Calculated properties

Ba3SrGe2O6 (space group P-3m1), +2% biaxial strain in the (10-10) plane
functional: rev-vdW-DF2
calculated band gap: 2.21 eV